* monoclinic Gd₅Mn₂O₁₂ [C2/m, #12]: PBE signed distance to the hull of all other phases (positive above) 0 meV per atom
* triclinic Al₃O₆V [P-1, #2]: r2SCAN+U signed distance to the hull of all other phases (positive above) 22 meV per atom
* triclinic K₂S₁₁Si₅ [P1, #1]: r2SCAN+rVV10 signed distance to the hull of all other phases (positive above) 29 meV per atom
* hexagonal Ag₃Bi₂NaO₆ [P6₃22, #182]: r²SCAN signed distance to the hull of all other phases (positive above) -7 meV per atom